DFT results

H at an interstitial site in amorphous InGaZnO4 formed by cooling at 3 K/ps, sample average, EF set to the CBM, μ = ½E(H2) by HISS (remark: a learned potential made the glass; not checked against measurements) -> ΔEf of the most stable configuration among the sites, q = +1 -0.66 eV, formation energy at the energetically preferred site for net charge -1, taking only the hydride form for the -1 state 0.38 eV